First-principles data

| Formula | Space group | Case | Method | Remark | Result |
|---|---|---|---|---|---|
| bare W(110) surface | - | bis(ethylbenzene)molybdenum adsorbed on a full inhibitor layer of acetylacetone (enol) (bound by Hacac → C5H7O2* + ½ H2; 2.7 per nm²), 1.48 nm² of surface per supercell | transition-state theory on rev-vdW-DF2//r2SCAN+rVV10 | not checked against measurements; with estimated vibrations | lg(k$_{des}$/s⁻¹), molecular desorption, T = 150 °C 12.0 |
| TiSi$_2$ | No. 70 | substitutional rhenium on the silicon site, lattice parameters ordered a < b < c | r2SCAN | not checked against measurements | formation energy relative to the most stable Re site in the extreme Ti-rich limit, where a native defect has zero formation energy 0.38 eV; formation energy relative to the most stable Re site in the extreme Si-rich limit, where a native defect has zero formation energy 5.87 eV; formation energy relative to the most stable Re site, at the midpoint of the chemical potential range 3.13 eV |
| gas-phase dissociative ionization e⁻ + AlH2Ph → AlHPh⁺ + H + 2 e⁻ | - | - | B2GP-PLYP-D3(BJ)//ωB97X-D3(BJ) | not checked against measurements | E$_{th}$ (thermochemical, 0 K) 9.95 eV |
| amorphous gallium zinc oxide with an atomic Ga:Zn ratio of 1:5 | - | O atom (bonded to 4 Zn; 3.81 Å from the defect) at interstitial H (charge -1; as H on metal; nearest metals Zn at 1.6 Å, Zn at 1.8 Å, Zn at 2.6 Å, Ga at 2.9 Å and Zn at 3.2 Å) | r2SCAN | such values missed their lab check; a learned potential made the glass; usually not the lowest form at this charge | nuclear quadrupole coupling constant C_Q of ¹⁷O 2.74 MHz; η (EFG) 0.63 |
| (10$\bar{1}$0) 180° domain wall decorated with a nitrogen vacancy in wurtzite GaN | - | zigzag IDB* wall, defect charge q = +1, A$_{wall}$ = 99 Å² per defect | PBEsol on r2SCAN+rVV10 geometries | not checked against measurements; uncorrected for its images' field, which can attract the wall | domain-wall binding energy of the defect (positive = bound) 0.236 eV; energy difference between the two domains (absolute value) 0.000 eV |
| the reaction C2H6* → 2 CH3* on Cu(111) | - | - | r2SCAN+rVV10//rev-vdW-DF2 | the same calculation in rev-vdW-DF2 missed its lab check | forward barrier E$_a$,fwd, referenced to the adsorbed reactant 2.86 eV; saddle-point energy with respect to the gaseous reactant 2.58 eV |
| [SiF(OH)$_3$] (solvent: water) | - | singlet, tetrahedral structure | B3LYP-D4/C-PCM with no outer waters | - | distance from the most positive H to its bonded O atom 0.970 Å; zero-point energy (ZPE) 117.2 kJ mol⁻¹; co-ordination number of the silicon centre 4 |
| reaction 3 Ir(C2H4)2Cp(g) + 10 SiH3Cl(g) → Ir3Si5(s) + 3 CpH(g) + 5 SiCl2(g) + 6 C2H4(g) + 27/2 H2(g) | - | - | rev-vdW-DF2 | this method missed its lab check, putting depositions too far uphill | reaction energy without zero-point or thermal corrections 0.51 eV; reaction Gibbs energy at 200 °C with all gaseous species at partial pressures of 1 bar -9.27 eV; reaction Gibbs energy at 300 °C with all gaseous species at partial pressures of 1 bar -11.13 eV; reaction Gibbs energy at 400 °C with all gaseous species at partial pressures of 1 bar -12.99 eV |